Computed values

At the r2SCAN+rVV10 level, polar orthorhombic (Pca21) Hf0.5Zr0.5O2 with Sc on 6.25% of the cation sites and Cl on 3.12% of the anion sites (stress-free, Hf15Zr15Sc2O62Cl2 SQS supercell, one configuration) shows a volume per cation site of 33.99 Å³ and an avg. polar displacement of anions vs. ideal fluorite lattice sites of 0.299 angstrom.
According to r2SCAN ΔSCF on r2SCAN+rVV10 geometries, a surface Zr atom (bonded to 6 O, and to O of the adsorbate; 1.1 Å below the adsorbate-free surface's top heavy atom) beside the adsorbed product of the step O-H* + Ti(OiPr)4 → O-Ti(OiPr)3* + iPrOH on hydroxylated monoclinic ZrO2 (001) facet with 7.5 μ-OH groups per nm² (surface coverage 0.93 nm⁻²) (remark: its lab check passed, but had no case like this; its calibration, in a metal, may not carry over; the product may have lower forms; less sure for a transition metal in a compound) has an E_B(Zr 3d5/2) (adsorbate-free surface E_vac = 0, calibrated to one experimental line) of 186.50 eV.
According to rev-vdW-DF2, dicobalt hexacarbonyl tert-butylacetylene adsorbed on bare Pt(111) (coverage 0.94 per nm², intact) (remark: the same calculation in r2SCAN+rVV10 missed its lab check; partly dissociated, with a bond stretched by over 18%; at best metastable, as a reacted form is lower in r2SCAN+rVV10) has an E_ads (negative for stable adsorption) of -4.84 eV.
At the RPBE level, the P–vacancy complex (PSe–VSe) in 2H-WSe2 (space group No. 194) (2H polytype, at the measured lattice, charge -1, C1 symmetry, local vibrational mode: the highest of 3) shows a harm. freq. of 368 cm-1.
According to r2SCAN, an O atom (bonded to 2 Ga and 2 Zn; 3.39 Å from the defect) at interstitial H (charge +1; as a hydroxyl; nearest metals Ga at 2.4 Å, Zn at 2.4 Å, Ga at 2.7 Å, Ga at 2.7 Å and Zn at 2.9 Å) in gallium zinc oxide (amorphous, 1 Ga per 1 Zn) (remark: such values missed their lab check; a learned potential made the glass; includes a lasting rearrangement of the glass) has a ¹⁷O C_Q of 2.72 MHz and an EFG tensor asymmetry of 0.28.
According to LDA, wurtzite ZnS with Ca on 25% of the cation sites (stress-free, one quasi-random Zn36Ca12S48 cell) (remark: the same calculation in HSE06 missed its lab check) has a computed bandgap energy (counting any defect levels) of 2.23 eV.
According to DD-PBE0 on HSE06 geometries, the Si–vacancy complex (SiHf–VO) in ordered Hf0.5Zr0.5O2 (space group No. 7) (polar orthorhombic phase, alternating Hf/Zr (001) layers, charge state -1, S = 1/2, O site coordinated by 2 Hf and 1 Zr (average distance 2.11 Å), approximately C1 symmetry) has a total spin-up minus spin-down population of the Hf atoms of 0.08 electrons, a total spin-up minus spin-down population of the O atoms of 0.31 electrons, a total spin-up minus spin-down population of the Si atoms of 0.46 electrons and a total spin-up minus spin-down population of the Zr atoms of 0.15 electrons.
At the rev-vdW-DF2 level, TiCl adsorbed on Al-terminated Al3Ti(110) precovered with 5.7 Al(CH3) per nm² (1.4 nm² cell) (remark: the layer has a lower arrangement that the search missed; the search may have missed a lower arrangement of the layer) shows an adsorbate net charge from Bader charge analysis of 0.15 e, a change in surface work function after adsorption of -0.11 eV and a wavenumber of the stiffest harmonic adsorbate mode of 305 cm-1.
At the ωB97X-D3(BJ) level, the gas-phase protonolysis TS for SiHF2N(CH3)2 + HF → SiF3N(CH3)2 + H2 (via the spin-singlet route) shows a forming H-H bond distance of 0.99 angstrom and a MBO(H–H) for the bond being formed of 0.43.
At the HSE06 level, a Mn-on-Mg substitution (MnMg) in ordered Mg0.75Cd0.25Te (space group No. 215) (ordered compound, μ_i set to the pure elements) (remark: a hybrid suits this metal reservoir poorly; not checked against measurements) shows a defect formation energy E^f for a mid-gap Fermi level of 0.08 eV, a most stable charge state with the Fermi level at midgap of 0.00 e and a defect formation energy of the 0 charge state for E_F at the valence band edge of 0.08 eV.
At the PBEsol level, the band of the Ir-H stretch of IrH bonded to 9 Ir and Si (one mode per cell) at the reacting site after the step SiH3* → SiH2* + H* (earlier: SiH4 dissociates at its bond to H) on bare Ir(111) (1.0 nm² cell) (remark: one H had left the Si atom beforehand, which the equation doesn't show; the product may have lower forms) shows an average length of the stretching bonds of 1.613 angstrom.
According to rev-vdW-DF2, the reaction Ru(CH2CHCHCH2)(PhEt)(g) + 32/3 O3(g) → Ru(s) + 12 CO2(g) + 8 H2O(g) (PhEt: ethylbenzene) (remark: this method missed its lab check, putting depositions too far uphill) has a ΔE_elec of reaction of -80.89 eV, a Gibbs free energy of reaction at 200 °C and 1 bar partial pressure of each gas of -85.99 eV, a Gibbs free energy of reaction at 300 °C and 1 bar partial pressure of each gas of -87.14 eV and a Gibbs free energy of reaction at 400 °C and 1 bar partial pressure of each gas of -88.28 eV.
According to r2SCAN molecular dynamics, one impact of a neutral 50 eV Ar atom on F-terminated Si(100)-(2×1) (one F per dimer atom) (polar angle 75° from the surface normal, flight line 0.63 Å from F 1.5 Å over the top and 1.83 Å from F 1.5 Å over the top, slab temperature 0 K, depth = distance below the highest host atom, negative if above) (remark: one trajectory, not a mean) has a total kinetic energy of the slab atoms after 25.9 fs of 0.00 eV, a total kinetic energy of the slab atoms after 30.1 fs of 0.00 eV, a total kinetic energy of the slab atoms after 51.1 fs of 0.08 eV, a total kinetic energy of the slab atoms after 60 fs of 6.17 eV, a total kinetic energy of the slab atoms after 72.9 fs of 24.40 eV and a total kinetic energy of the slab atoms after 111.2 fs of 13.38 eV.
According to r2SCAN, a freestanding (101) thin film (t = 1.19 nm) of MoSi2 (space group No. 139) (12 atomic planes, both surfaces ending in Si 0.99 Å above the adjacent Mo plane as cut, ordered O overlayer adsorbed on the upper surface at 7.4 atoms nm⁻², current in the [010] direction at 300 K, from atomic-sphere projections) has a layer-resolved ballistic conductance fraction (layer 12 from the top, Si plane) of 3.5 %.
At the r2SCAN ΔSCF on r2SCAN+rVV10 geometries level, an N atom (in a molecule with no bond to the surface; bonded to N and 2 C; accepting an H bond from O) of intact adsorbed Me2NNH2 on (101)-oriented α-cristobalite SiO2 with a single-silanol surface concentration of 4.9 × 10¹⁴ cm⁻² (surface coverage 0.61 nm⁻²) (remark: not checked against measurements) shows a core-level N 1s binding-energy shift (relative to N bonded to N and 2 C in gaseous Me2NNH2) of 0.99 eV, an initial-state part of the N 1s shift (relative to N bonded to N and 2 C in gaseous Me2NNH2) of 1.81 eV and a final-state (screening) part of the N 1s shift (relative to N bonded to N and 2 C in gaseous Me2NNH2) of -0.82 eV.
According to rev-vdW-DF2, scission of chemisorbed Ni(CO) into adsorbed Ni and adsorbed CO on Al-terminated Ni2Al3(10-11) (remark: this method puts whole depositions too far uphill) has a ΔE_rxn (species adsorbed separately) of 0.51 eV.
At the rev-vdW-DF2 level, adsorbed WOCl4 on the Si-terminated tetragonal-phase WSi2(112) slab with a preadsorbed CH3 coverage of 4.8 nm⁻² (surface cell area 1.24 nm²) (remark: this method missed its lab check on clean surfaces; includes a transfer of charge that depends on the cell, and is probably overstated) shows an adsorption energy (negative values indicate binding) of -0.77 eV.
According to HSE06, Ni on Hf's site in HfO2 (space group P42/nmc) (remark: a further charge may be stable; this method missed its lab check) has a maximum stable charge state, q_max of 6 e and a minimum stable charge state of -4 e.
At the HSE06 on r2SCAN geometries level, an O atom (bonded to 3 In; 3.01 Å from the defect) at an O vacancy with one H 2.3 Å away (charge -1; as H on metal; the missing O was bonded to 2 In and 2 Zn; the metals nearest to the vacant site are Zn at 1.6 Å, In at 1.8 Å, Zn at 1.9 Å, In at 2.3 Å and Ga at 3.4 Å) in amorphous InGaZnO4 (cooled at 270 K/ps) (remark: such values missed their lab check; a learned potential made the glass; it may ionize in a larger cell; metals trap two of the electrons, and in HSE06 such forms are almost never as stable as charge +1) shows a ¹⁷O C_Q of 6.61 MHz.
According to HSE06 on r2SCAN geometries, an H atom (of a hydroxyl; nearest O at 0.992 and 1.75 Å; its O has Zn at 2.04 Å (which has 5 O), In at 2.23 Å (5 O), In at 2.36 Å (6 O)) at interstitial H (charge +1; as a hydroxyl; nearest metals Zn at 2.4 Å, In at 2.6 Å, Zn at 2.7 Å, In at 2.7 Å and In at 2.8 Å) in indium zinc oxide (amorphous, 5 In per 1 Zn) (remark: such values missed their lab check, which had only other elements; a learned potential made the glass) has a nuclear quadrupole coupling constant C_Q of ²H of 0.212 MHz and an EFG tensor asymmetry of 0.04.
At the r2SCAN level, a Ga atom (bonded to 5 O; 3.81 Å from the defect) at an O vacancy with one H 2.4 Å away (charge -1; as H on metal; the missing O was bonded to 3 Ga; the metals nearest to the vacant site are Ga at 1.5 Å, Ga at 1.7 Å, Ga at 2.1 Å, Ga at 3.1 Å and Zn at 3.4 Å) in gallium zinc oxide (amorphous, 5 Ga per 1 Zn) (remark: not checked against measurements; a learned potential made the glass; metals trap two of the electrons; without the cell's charged background, about 0.2 eV higher per unit of positive charge; with the core hole its sign may differ) shows a Ga 1s XPS binding energy shift (initial-state approximation) referenced to the mean of all Ga sites in the defect-free film of 0.34 eV and a defect-induced initial-state shift in the Ga 1s binding energy of the same atom of 0.02 eV.
According to HSE06, an O-vacancy complex with 2 N in place of 2 neighboring O, near the interface between amorphous HfO2 and the amorphous InGa3Zn2O8 beneath it (d_int = 0.7 Å (in a-InGa3Zn2O8, from interface #1)) (remark: one site in one model; the glass itself may hold the carrier; involves a charge at which two N have bonded as N2 or its anion; the defect moves or rebonds away from this site; includes a wider rearrangement of the stack; this method missed its lab check) has a Fermi level above the amorphous InGa3Zn2O8 VBM at which charge states +5 and 0 have equal formation energy of 2.59 eV.
At the RPBE level, diffusion of the pair of substitutional Cl and a vacancy on Co sites along the coincidence interface of Si-terminated CoSi2(111) with β-Si3N4(0001) (4:1 heterointerface supercell, azimuthal angle 0°, misfit strain of -1.2% and -1.2% accommodated in Si3N4) (remark: the same calculation in r2SCAN missed its lab check; an idealized interface; depends on the coverage, as the cell is narrow) shows a migration activation energy E_a,m parallel to [-101] of 2.58 eV and a migration activation energy E_a,m parallel to [1-21] of 2.58 eV.
According to r2SCAN, the Al–F complex (AlGa–FN) in GaN (charge 0, atom: Al with 1 F at 1.75 Å and 3 N at 1.85 to 1.86 Å, part of the defect) has an Al Bader charge q (ground state) of 2.43 e.
According to PBEsol ΔSCF on r2SCAN+rVV10 geometries, a surface Co atom (bonded to 9 Co, and to W of the adsorbate; 0.1 Å below the adsorbate-free surface's top heavy atom) beside reacted WOCl4 (split into Cl3OW (on Co) and Cl (on Co)) on bare Co(0001) (coverage 1.19 per nm²) (remark: its lab check passed, but had no case like this; its calibration, in a metal, may not carry over; other products may be lower; about the mean of a spin-split line) has a binding energy of the Co 2p3/2 photoemission line (zero at the Fermi level, calibrated using one measured line) of 778.51 eV.
At the r2SCAN molecular dynamics level, one impact of a neutral 50 eV Ar atom on rearranged form of amorphous Al2O3 with F (incident along the normal, aimed at a point 0.1 Å from the middle of the widest gap between the top atoms, on a line that passes 0.39 Å from Al 1.4 Å below the top and 1.55 Å from O 0.9 Å below the top, slab at 0 K, at the moment of the greatest force on the projectile) (remark: the slab is thin for this impact; one trajectory, not a mean; a learned potential made the glass) shows a projectile position along the inward surface normal, with the highest host atom as zero of 0.23 angstrom.
At the PBEsol level, Ag diffusion along the Σ5(310)[001] symmetric tilt GB in bcc Mo (remark: the same calculation in r2SCAN missed its lab check) shows a [001] diffusion activation energy, migration plus any defect formation of 2.45 eV, a [1-30] diffusion activation energy, migration plus any defect formation of 2.62 eV, a minimum activation energy over directions, referenced to bulk diffusion of -1.35 eV and an E_a,gb(min) − E_a,bulk + ΔE_seg of -2.02 eV.
At the TASK level, an O vacancy near the interface of SiO2 on the polar faces of 4H-SiC (model 3) (5.2 Å into the amorphous SiO2 from interface 2, the C face, (000-1), of 4H-SiC against SiO2, at a site bonded to 2 Si) (remark: one site in one model; not converged with the cell's size; the same calculation in HSE06 missed its lab check) shows a (+2/0) charge transition level above the VBM of 4H-SiC of 0.26 eV.
According to r2SCAN+rVV10, Pca2₁ Hf0.75Zr0.25O2 with 6.25% Ga on cation sites, compensated by vacancies on 1.56% of O sites (zero external stress, single Hf23Zr7Ga2O63 SQS cell, concerted ferroelectric switching by O migration across the cation layers via Pbcm) has a volume per cation at the transition state of 32.33 Å³ and a computed bandgap energy (at the transition state) of 3.81 eV.
According to r2SCAN, an O atom (bonded to 1 In, 1 Ga and 1 Zn; 3.06 Å from the defect) at interstitial H (charge -1; as H on metal; nearest metals Zn at 1.7 Å, In at 2.0 Å, In at 2.8 Å, Zn at 3.1 Å and Ga at 3.4 Å) in non-crystalline In–Ga–Zn oxide with [In]:[Ga]:[Zn] = 1:1:2 (remark: not checked against measurements; a learned potential made the glass; usually not the lowest form at this charge; without the cell's charged background, about 0.2 eV higher per unit of positive charge; with the core hole its sign may differ) has an O 1s XPS binding energy shift (initial-state approximation) referenced to the mean of all O sites in the defect-free film of -0.72 eV and a defect-induced initial-state shift in the O 1s binding energy of the same atom of -0.14 eV.
At the LAK on r2SCAN geometries level, an In atom (bonded to 6 O; 3.75 Å from the defect) at interstitial H (charge -1; as a hydroxyl; nearest metals In at 2.4 Å, In at 2.7 Å, In at 2.8 Å, Ga at 2.9 Å and In at 3.4 Å) in non-crystalline In–Ga–Zn oxide with [In]:[Ga]:[Zn] = 10:1:1 (remark: such values missed their lab check, which had only other elements; a learned potential made the glass; the structure isn't a minimum in HSE06; it may ionize in a larger cell; metals trap two of the electrons, and in HSE06 such forms are almost never as stable as charge +1; includes a lasting rearrangement of the glass) shows a ¹¹⁵In NMR quadrupolar coupling parameter C_Q of 153 MHz.
At the HSE06 level, the Al–B complex (AlSi–BSi) in sinoite (Si2N2O) (charge +1, spin 3/2, about C1 symmetry, nucleus: Si with 1 O at 1.60 Å and 3 N at 1.70 to 1.77 Å, 3.45 Å from the atom with the most spin) (remark: the isotropic part lacks core polarization) shows an isotropic HFCC of ²⁹Si of 9.00 MHz and an anisotropic HF interaction constant b for ²⁹Si (defined by A∥ = a + 2b) of 0.20 MHz.